Formula, Symmetry, Functional, Remark, Result
SrSb (strontium antimonide), "Immm, no. 71", optB88-vdW, -, cell volume per atom 39.3 Å³/atom
KInSe (potassium indium selenide), "Cmcm, no. 63", r²SCAN, without LO-TO splitting, highest Γ-point phonon frequency 189 1/cm